Calculated properties

compound & space group & case & method & result \\
\hline
SrCoRuGe$_{2}$ & I$\bar{4}$m2, tetragonal & Ir at the Co position (IrCo), 1-in-5 replacement & r2SCAN & ΔE$_{sub}$ -1.09 eV \\
IrRhGe$_{4}$ & Fddd, orthorhombic & In at the Ge position (InGe), 1-in-16 replacement & MS1 & electronic DOS in a window of about ±0.4 eV centered on the Fermi energy 0.418 states/eV per atom \\
MgZr6Sn & P-6m2 & Ta substituting for Zr (site 1 of 2), 1 in 18 & N12 & electronic DOS in a window of about ±0.4 eV centered on the Fermi energy 0.916 states/eV per atom \\
Au$_{15}$AgIn$_{4}$ & P4/mmm, tetragonal & Sn at the In position (SnIn) (site 2 of 2), 1-in-8 replacement & SG4 & electronic DOS in a window of about ±0.4 eV centered on the Fermi energy 0.324 states/eV per atom \\